With SCAN, we obtain for rhombohedral ZrHfCN [R3m, no. 160] (remark: doubtful: it includes the strain energy of another functional's geometry) an energy relative to the P2/m (form 1) structure of -6.420 meV/atom.